DFT results

Calculations on ScRhCuAl in F-43m with OFR2 yield an energy of formation of -0.67 eV per atom. With DFT-PBEsol, we obtain for Cd4ZnBeTe6 in Cm a bulk modulus of 45 GPa. Calculations on C2HgN2S2 in C2/m (at 1.5 GPa) with DD-RSH-CAM yield a computed band gap of 4.51 eV. With N12, we obtain for PbSnHg2P4 in I-4 an energy of formation of 0.15 eV per atom. With r2SCAN+D3(BJ), we obtain for In3GaSe3S in R3m (at 3 GPa) a lattice constant a of 3.844 Å, a lattice constant c of 47.53 Å, a density of 5.595 g/cm³, a mean distance to the nearest neighbour of 2.538 Å, a shortest distance from Ga to its first shell of neighbours of 2.476 Å and a longest distance from Ga to its first shell of neighbours of 2.575 Å. With r2SCAN+SOC, we obtain for Zn2RhCa in R3m a volume of 20.3 Å³ per atom. With DFT (r2SCAN), we obtain for AlAcLi2Te3S in Cm a volume of 28.1 Å³ per atom. With DFT (r2SCAN), we obtain for PdTi2Sb3 in P-4m2 (on the lattice of Hf2PdSb3) a density of states within about 0.2 eV of the Fermi level of 0.655 states/eV per atom. Calculations on SrInGaSe4 in I222 with rMS-RPBEl yield a mean electron mass of 0.39 electron masses. Calculations on InAl3P2SbAs in Amm2 with HISS+SOC yield a computed smallest direct gap of 1.038 eV. With hybrid DFT (HSE06), we obtain for TaTiB4 in Pmmm (1 + 1 superlattice) a computed band gap of 0.00 eV. Calculations on rutile ruthenia with DFT (r2SCAN) yield an energy of formation of -1.18 eV per atom. Measurements on RuO2 (P42/mnm) find a formation enthalpy of -72.8 kcal/mol (298 K). With WC, we obtain for AgYS2 in P2/m (remark: doubtful) a mean electron mass of 0.31 electron masses. Calculations on strontium diiodide in R-3m with DSH yield a computed smallest direct gap of 6.079 eV. With DFT-PBEsol, we obtain for SnHgCu2Se2Te2 in Fmm2 a lowest optical phonon at the zone centre (negative if imaginary) of 33.58 cm⁻¹. With TASK, we obtain for AlInAg2SeS3 in P1 a hole mass (harmonic mean over directions) of 0.848 m_e. Calculations on InLi2 in I4/mmm with DFT (r2SCAN) yield a resistivity times mean free path, ρλ (in the basal plane) of 9.331 10⁻¹⁶ Ω m² and a resistivity times mean free path, ρλ (along c) of 36.67 10⁻¹⁶ Ω m². Calculations on Ba2SrPbSe4 in P2/m with vdW-DF-cx yield an energy of formation of -1.86 eV per atom. With DFT (r2SCAN), we obtain for AlGa3As2Sb2 in P3m1 (-1% biaxial strain in the (11-20) plane) an energy relative to the unstrained cell of 2.056 meV/atom and a mean in-plane stress, positive in tension of -1.334 GPa. Calculations on Cu2Ga3 in P-3m1 (+2.25% uniaxial strain along [0001], other dimensions held) with hybrid DFT (HSE06) yield a lowest optical phonon at the zone centre (negative if imaginary) of 81.98 cm⁻¹. With DFT-PBEsol, we obtain for Zn2RuLa3 in P4/mmm (-2.4% biaxial strain in the (001) plane) (remark: without LO-TO splitting) a top optical phonon of 137 cm⁻¹. Calculations on Cu3RbOSe in P3m1 with hybrid DFT (HSE06) yield a lowest optical phonon at the zone centre (negative if imaginary) of 46.22 cm⁻¹. Calculations on AlAsSiO in P4/nmm with hybrid DFT (HSE06) yield a density of states within about 0.2 eV of the Fermi level of 0.138 states/eV per atom. Calculations on Ni3CoSi8 in Pm-3m with hybrid DFT (HSE06) yield a density of states within about 0.4 eV of the Fermi level of 0.106 states/eV per atom. Calculations on Hg2Cd3Se3Te2 in Cm with PET-OMat-S (machine-learned potential) (remark: without LO-TO splitting) yield a top optical phonon of 173 cm⁻¹. Calculations on vanadium diphosphide in P6/mmm with SCAN yield a density of states within about 0.2 eV of the Fermi level of 0.773 states/eV per atom and a mean Fermi velocity of 5.013 10⁵ m/s. With PBEsol+DMFT, we obtain for SnNi10Ge in C2/m a computed band gap of 0.00 eV. Calculations on RbCs3O4 in C2 with GAM yield a hole mass (harmonic mean over directions) of 4.471 m_e. Calculations on stannite Cu2ZnGeSe4 in I-42m with DFT (r2SCAN) yield a lattice constant a of 5.579 Å, a lattice constant c of 11.19 Å, a density of 5.541 g/cm³, a mean distance to the nearest neighbour of 2.405 Å and a mean distance from Se to its 4 nearest neighbours of 2.418 Å. Experimentally, it has a = 5.61, c = 11.047 Å (stannite, 300 K) and a density of 5.48 g/cm³ (stannite, pycnometry). Calculations on HfCu4Te4 in I-42m with DFT (r2SCAN) yield an energy of formation of -0.36 eV per atom. Calculations on SrBaNa2Sb2 in P-4m2 (on the lattice of Na2BaSrAs2) with hybrid DFT (HSE06) yield a computed smallest direct gap of 1.921 eV. With hybrid DFT (HSE06), we obtain for barium carbonate in Imm2 a computed band gap of 5.97 eV.